Calculated properties

1. dissociative electron ionisation of an isolated InF₃(CO) molecule giving neutral InF₂(CO), F⁺ and 2 outgoing electrons: B2GP-PLYP-D3(BJ)//ωB97X-D3(BJ) (remark: not checked against measurements) thermodynamic energy threshold E_thr at 0 K 21.94 eV
2. Mo(CO)₆ on Si-terminated tetragonal MoSi₂(112) with 15.7 preadsorbed Si atoms/nm², 1.65 nm² cell: RPBE//rev-vdW-DF2 (remark: the same calculation in rev-vdW-DF2 missed its lab check on clean surfaces; the surface itself rearranges; the layer rearranges into a lower form than its reference; the search may have missed a lower arrangement of the layer; the layer is metastable) surface binding energy of the adsorbate, E_b (negative if bound) -0.46 eV
3. bare TiN(100), reaction C5H13O2Si* + H2 → C5H14O2Si + H* at a full inhibitor layer of trimethoxy(propyl)silane (bound by Si(nPr)(OMe)3 → SiC5H13O2* + CH3O*; 1.7 per nm²), 1.78 nm² cell: RPBE//r2SCAN+rVV10 (remark: r2SCAN+rVV10 missed its lab check on layers' densities and losses) E(separated products) − E(separated reactants) -0.22 eV
4. gas-phase dissociation Ir(chd) → Ir + chd, chd: 1,3-cyclohexadiene: B2GP-PLYP-D3(BJ)//ωB97X-D3(BJ) (remark: not checked against measurements; includes a large, rough spin-orbit shift) bond dissociation energy D_0 2.58 eV